Simulation summary

CaTiTeO6 (P312, #149), Ti on the Te site; r²SCAN with HSE06 band edges (remark: further charges may be stable); number of unpaired spins in charge state 0 0.00; number of unpaired spins in charge state -1 1; number of unpaired spins in charge state -2 0.00
AgGaGeS4 (I-4, #82), Ga-site vacancy; r²SCAN with HSE06 band edges (remark: further charges may be stable); number of unpaired spins in charge state +1 0.00; number of unpaired spins in charge state -1 0.00; number of unpaired spins in charge state -2 1; number of unpaired spins in charge state -3 0.00
TiSn2O4 (P42/mbc, #135), H in an interstitial position; r²SCAN with HSE06 band edges; number of unpaired spins in charge state +1 0.00; number of unpaired spins in charge state 0 1; number of unpaired spins in charge state -1 0.00
Bi4(P2Se6)3 (P-1, #2), O-on-Se substitution, crystallographic site 2i, (x, y, z) = (0.17, 0.78, 0.3); r²SCAN+rVV10 with HSE06 band edges; number of unpaired spins in charge state +1 1; number of unpaired spins in charge state 0 0.00